Crystal  Symmetry  System  Theory  Result  lab value
α-Ti  -  under 16 GPa pressure  GGA-PBEsol  unit-cell parameter a 2.788 Å; unit-cell edge length c 4.423 Å; density 5.340 g/cc; average nearest-neighbor distance 2.735 Å; distance from titanium to the closest atom in its first coordination shell 2.735 Å; first-shell Ti bond distance (max.) 2.788 Å  Ti (hcp (A3), P63/mmc) at ambient pressure: a = 2.95, c = 4.7 Å; Ti (α, hcp, P63/mmc) at ambient pressure: density 4.51 g/cm³ (293 K)
LiGaS<sub>2</sub>  P-3m1  (0001) plane strained biaxially by +3%  GGA-PBEsol  unit-cell parameter a 3.620 Å; unit-cell edge length c 5.952 Å; density 3.460 g/cc; average nearest-neighbor distance 2.530 Å; distance from sulfur to the closest atom in its first coordination shell 2.492 Å; first-shell S bond distance (max.) 2.644 Å  unstrained LiGaS2 (Pna21): density 2.94 g/cm³ (calculated X-ray density)
Zn2SSe  P3m1  -  r²SCAN  unit-cell parameter a 3.906 Å; unit-cell edge length c 25.57 Å; density 4.755 g/cc; average nearest-neighbor distance 2.371 Å; minimum distance from Zn to any other atom 2.329 Å  -
CuPt-ordered InGaAs2  R3m  +2.4% biaxial strain in the (0001) plane  GGA-PBEsol  unit-cell parameter a 4.261 Å; unit-cell edge length c 20.16 Å; density 5.256 g/cc; average nearest-neighbor distance 2.527 Å; distance from indium to the closest atom in its first coordination shell 2.619 Å; first-shell In bond distance (max.) 2.635 Å  -
Zr<sub>2</sub>TiPtSi<sub>4</sub>  Pm  (100) plane strained biaxially by -1%  r²SCAN  unit-cell parameter a 5.294 Å; b-axis length 3.769 Å; unit-cell edge length c 6.433 Å; density 6.997 g/cc; average nearest-neighbor distance 2.530 Å; distance from silicon to the closest atom in its first coordination shell 2.428 Å  -
LaTiO<sub>2</sub>S  P4/mmm  under 8 GPa pressure  GGA-PBE  unit-cell parameter a 3.944 Å; unit-cell edge length c 4.668 Å; density 5.735 g/cc; average nearest-neighbor distance 2.208 Å; distance from titanium to the closest atom in its first coordination shell 1.972 Å; first-shell Ti bond distance (max.) 1.972 Å  -
Cd<sub>6</sub>S<sub>5</sub>Te  P3m1  (0001) plane strained biaxially by -2.25%  GGA-PBEsol  unit-cell parameter a 4.099 Å; unit-cell edge length c 21.08 Å; density 5.210 g/cc; average nearest-neighbor distance 2.531 Å; distance from cadmium to the closest atom in its first coordination shell 2.486 Å; first-shell Cd bond distance (max.) 2.797 Å  -
Sn<sub>5</sub>Ge  Cm  -  GGA-PBEsol  unit-cell parameter a 23.47 Å; b-axis length 4.537 Å; unit-cell edge length c 7.847 Å; density 5.618 g/cc; average nearest-neighbor distance 2.728 Å; cell angle beta (conventional cell) 109.5 degrees  -
ordered BiTa<sub>0.5</sub>Nb<sub>0.5</sub>O<sub>4</sub>  Pm  +3% [100] uniaxial strain  GGA-PBEsol  unit-cell parameter a 4.697 Å; b-axis length 3.216 Å; unit-cell edge length c 11.33 Å; density 7.958 g/cc; average nearest-neighbor distance 2.038 Å; distance from tantalum to the closest atom in its first coordination shell 1.899 Å  -
PdNiSi<sub>2</sub>  P2<sub>1</sub>/m  (001) plane strained biaxially by +1.5%  GGA-PBE  unit-cell parameter a 5.500 Å; b-axis length 3.465 Å; unit-cell edge length c 5.828 Å; density 6.616 g/cc; average nearest-neighbor distance 2.355 Å; distance from palladium to the closest atom in its first coordination shell 2.453 Å  -
Pb<sub>2</sub>BiTaO<sub>6</sub>  Pmm2  -  rev-vdW-DF2  unit-cell parameter a 3.942 Å; b-axis length 7.973 Å; unit-cell edge length c 5.396 Å; density 8.816 g/cc; average nearest-neighbor distance 2.095 Å  -
Mn<sub>3</sub>Ni<sub>4</sub>ZnO<sub>12</sub>  Im-3  -  PBE+U  unit-cell parameter a 7.326 Å  -
Mg4GeSiO8  P3m1  -  r²SCAN  unit-cell parameter a 5.955 Å; unit-cell edge length c 4.856 Å; density 3.629 g/cc; average nearest-neighbor distance 1.802 Å  -
ordered In<sub>0.8</sub>Ga<sub>0.2</sub>P<sub>0.4</sub>As<sub>0.6</sub>  Imm2  (100) plane strained biaxially by +2%  GGA-PBE  unit-cell parameter a 4.200 Å; b-axis length 4.335 Å; unit-cell edge length c 30.67 Å; density 4.852 g/cc; average nearest-neighbor distance 2.602 Å; distance from indium to the closest atom in its first coordination shell 2.601 Å  -
MnZnTe<sub>2</sub>  P-3m1  -  GGA-PBEsol  unit-cell parameter a 4.025 Å; density 6.906 g/cc; average nearest-neighbor distance 2.818 Å; minimum distance from Zn to any other atom 2.843 Å  -
Ge<sub>7</sub>Se<sub>6</sub>Te  C2/m  -  r²SCAN  unit-cell parameter a 17.52 Å; b-axis length 4.012 Å; unit-cell edge length c 9.810 Å; density 5.765 g/cc; average nearest-neighbor distance 2.764 Å; cell angle beta (conventional cell) 112.0 degrees  -
TiSiC<sub>2</sub>  R3m  +1.6% [11-20] uniaxial strain  GGA-PBEsol  unit-cell parameter a 3.171 Å; unit-cell edge length c 15.94 Å; density 3.554 g/cc; average nearest-neighbor distance 1.927 Å; distance from carbon to the closest atom in its first coordination shell 1.900 Å; first-shell C bond distance (max.) 2.066 Å  -
La<sub>4</sub>Fe<sub>5</sub>As<sub>8</sub>  Amm2  -  GGA-PBE  unit-cell parameter a 5.762 Å; b-axis length 5.762 Å; unit-cell edge length c 19.93 Å  -
Fe4STe3  Pmm2  -1% biaxial strain in the (100) plane  GGA-PBEsol  unit-cell parameter a 3.599 Å; b-axis length 7.158 Å; unit-cell edge length c 6.139 Å; density 6.702 g/cc; average nearest-neighbor distance 2.341 Å; distance from tellurium to the closest atom in its first coordination shell 2.481 Å  -
Mg<sub>2</sub>TlAl  F-43m  -  r²SCAN  unit-cell parameter a 7.097 Å; density 5.202 g/cc; average nearest-neighbor distance 3.073 Å  -
Cd<sub>2</sub>AsCl  P3m1  -  GGA-PBE  unit-cell parameter a 4.504 Å; unit-cell edge length c 7.071 Å; density 4.481 g/cc; average nearest-neighbor distance 2.647 Å; distance from cadmium to the closest atom in its first coordination shell 2.568 Å; first-shell Cd bond distance (max.) 2.842 Å  -
In<sub>2</sub>GaP<sub>2</sub>As  P3m1  -  GGA-PBEsol  unit-cell parameter a 4.100 Å; unit-cell edge length c 10.10 Å; density 4.928 g/cc; average nearest-neighbor distance 2.470 Å  -
MgZr<sub>2</sub>TiBi<sub>2</sub>  Immm  (001) plane strained biaxially by +2%  GGA-PBE  unit-cell parameter a 4.253 Å; b-axis length 4.535 Å; unit-cell edge length c 14.73 Å; density 7.864 g/cc; average nearest-neighbor distance 3.011 Å; distance from titanium to the closest atom in its first coordination shell 3.091 Å  -
Co<sub>3</sub>Fe<sub>2</sub>VO<sub>8</sub>  R-3m  -  PBE+U  unit-cell parameter a 5.961 Å; unit-cell edge length c 14.77 Å  -